DFT results

When orthorhombic GeAsSe (Pnna) (+2.25% biaxial strain in the (001) plane) is calculated with r2SCAN+D3(BJ), the longest Ge–neighbour distance in the first coordination sphere is 2.498 Å and the strain perpendicular to the (001) plane is -2.357 %.

We ran DFT-r2SCAN on orthorhombic Zr₂Ti₄GeAs₂ (Amm2) (+2% biaxial strain in the (001) plane) and found that its longest Ge–neighbour distance in the first coordination sphere is 3.020 Å and its strain perpendicular to the (001) plane is -1.598 %.

We ran DFT-r2SCAN on NiGe2 (Cmce) and found that its longest Ge–neighbour distance in the first coordination sphere is 3.062 Å.

When orthorhombic Ge₂Si₃C₇ (Amm2) (at 2 GPa) is calculated with r2SCAN+rVV10 (remark: doubtful: the result may have an error that comes from the set-up or the analysis), the longest Ge–neighbour distance in the first coordination sphere is 1.855 Å.

We ran DFT-r2SCAN on Cu4SiGeTe6 (Cm) (-2.4% biaxial strain in the (100) plane) and found that its longest Ge–neighbour distance in the first coordination sphere is 2.745 Å and its strain perpendicular to the (100) plane is 1.626 %.

When Sn4SiCGe4 (P1) (-1% biaxial strain in the (001) plane) is calculated with DFT-r2SCAN, the longest Ge–neighbour distance in the first coordination sphere is 2.663 Å and the strain perpendicular to the (001) plane is 0.655 %.

We ran DFT-r2SCAN on orthorhombic SnGe₃Te₄ (Pmmm) (at 1 GPa) and found that its longest Ge–neighbour distance in the first coordination sphere is 3.037 Å and its volumetric change is -1.841 %.

We ran DFT-r2SCAN on Ge5Si4C (Imm2) (-0.5% biaxial strain in the (001) plane) and found that its longest Ge–neighbour distance in the first coordination sphere is 2.395 Å and its strain perpendicular to the (001) plane is 0.348 %.